{"formula": "niobium digermanide", "sg": "P3₂12", "case": "Mn_Nb, substituted fraction x = 1/9", "xc": "GGA-PBEsol", "substitution energy [eV]": 1.8}
{"formula": "BaPd₄Bi₂", "sg": "P4₂/mnm", "case": "Sb_Bi, substituted fraction x = 1/8", "xc": "GGA-PBEsol", "substitution energy [eV]": -0.6}
{"formula": "ordered In₀.₄Al₀.₆P", "sg": "Cm", "case": "Cd_Al (site 2 of 3), substituted fraction x = 1/9", "xc": "r²SCAN+D4", "remark": "doubtful: it includes the strain energy of another functional's geometry", "substitution energy [eV]": 2.1}
{"formula": "MnSb₂S₄", "sg": "P1̄", "case": "N_S (site 2 of 4), substituted fraction x = 1/16", "xc": "r²SCAN", "remark": "not the ground state; doubtful: it includes the strain energy of another functional's geometry", "substitution energy [eV]": 2.0}
{"formula": "Ba₂AuSb", "sg": "P4/mmm", "case": "Ca_Ba, substituted fraction x = 1/16", "xc": "GGA-PBEsol", "substitution energy [eV]": 0.2}
{"formula": "WPt6Ag", "sg": "P4/mmm", "case": "Li substituting for Ag, 1 in 4", "xc": "r²SCAN", "substitution energy [eV]": -1.5}
{"formula": "Mg3Ga2SnO8", "sg": "Cm", "case": "Al substituting for Mg (site 1 of 3), 1 in 6", "xc": "r²SCAN", "substitution energy [eV]": -0.1}
{"formula": "La₂ScIr₄Sb₃", "sg": "C222", "case": "Ag_Ir (site 1 of 3), substituted fraction x = 1/12", "xc": "optB88-vdW", "remark": "doubtful: it includes the strain energy of another functional's geometry", "substitution energy [eV]": 0.3}
{"formula": "MoVSe₂Te₂", "sg": "P3m1", "case": "Ta_V, substituted fraction x = 1/4", "xc": "r²SCAN", "remark": "doubtful: it includes the strain energy of another functional's geometry", "substitution energy [eV]": -0.2}
{"formula": "AuAl", "sg": "Cmcm", "case": "Cd_Al, substituted fraction x = 1/12", "xc": "r²SCAN", "substitution energy [eV]": 0.5}
{"formula": "Heusler GdPd₂In", "case": "Hf_Gd, substituted fraction x = 1/8", "xc": "r²SCAN", "substitution energy [eV]": 0.1}
{"formula": "In₆P₃As₂Sb", "sg": "P1", "case": "Te_As, substituted fraction x = 1/6", "xc": "WC", "remark": "doubtful: it includes the strain energy of another functional's geometry", "substitution energy [eV]": 0.4}
{"formula": "SiSe2", "sg": "P21/c", "case": "Cl substituting for Se (site 3 of 4), 1 in 32", "xc": "MACE-MPA-0+D3(BJ) (machine-learned potential)", "substitution energy [eV]": -0.1}
{"formula": "delafossite silver indium oxide", "sg": "R3̄m", "case": "Lu_In, substituted fraction x = 1/7", "xc": "r²SCAN+D3(BJ)-ATM", "substitution energy [eV]": -4.7}
{"formula": "BaSi2", "sg": "Pnma", "case": "Be substituting for Si (site 3 of 3), 1 in 16", "xc": "DFT-LDA", "remark": "doubtful: it includes the strain energy of another functional's geometry", "substitution energy [eV]": 1.9}
{"formula": "Cu₂ZrTe₃", "sg": "C2/m", "case": "P_Te (next to 2 Cu and 2 Zr), substituted fraction x = 1/12", "xc": "HSE", "remark": "doubtful: it includes the strain energy of another functional's geometry", "substitution energy [eV]": 1.1}
{"formula": "CdHgS2", "sg": "Pmc21", "case": "Te substituting for S (site 2 of 2), 1 in 16", "xc": "WC", "remark": "doubtful: it includes the strain energy of another functional's geometry", "substitution energy [eV]": 0.5}
{"formula": "Sr₂Rh₃Sn", "sg": "R3̄m", "case": "Na_Sr, substituted fraction x = 1/8", "xc": "r²SCAN+SOC", "remark": "doubtful: it includes the strain energy of another functional's geometry", "substitution energy [eV]": 1.1}
{"formula": "CuPd₆AuSn₄", "sg": "P3̄m1", "case": "Mg_Au, substituted fraction x = 1/4", "xc": "GGA-PBEsol", "remark": "doubtful", "substitution energy [eV]": -1.1}
{"formula": "NiAs-type magnesium telluride", "case": "P_Mg, substituted fraction x = 1/24", "xc": "LAK", "remark": "doubtful: it includes the strain energy of another functional's geometry", "substitution energy [eV]": 4.2}
{"formula": "ilmenite-type magnesium metasilicate", "case": "C_O, substituted fraction x = 1/42", "xc": "r²SCAN", "remark": "doubtful: the cell isn't fully relaxed", "substitution energy [eV]": 9.3}
{"formula": "HfZrAg", "sg": "P4/nmm", "case": "Au substituting for Ag, 1 in 8", "xc": "vdW-DF-cx", "remark": "doubtful: it includes the strain energy of another functional's geometry", "substitution energy [eV]": -0.7}
{"formula": "VWMoMn", "sg": "F4̄3m", "case": "Nb_V, substituted fraction x = 1/8", "xc": "mBEEF", "remark": "doubtful: it includes the strain energy of another functional's geometry", "substitution energy [eV]": 0.3}
{"formula": "AlB2-type zirconium diboride", "case": "La_Zr, substituted fraction x = 1/8", "xc": "BLYP", "remark": "doubtful: it includes the strain energy of another functional's geometry", "substitution energy [eV]": 3.7}